DFT results

At the r²SCAN level, Na2Pd4GeSb in Pmn21 shows a theoretical band gap E_g of 0.00 eV.
At the r²SCAN level, A-type promethium sesquioxide (remark: 4f levels left out) shows a theoretical minimum direct band gap of 4.75 eV.
According to r²SCAN, SrTi2O5 in Pmmn has a net magnetization of 0.00 μB/atom.
According to r²SCAN, TlYSnS3 in P3m1 has a net magnetization of 0.00 μB/atom.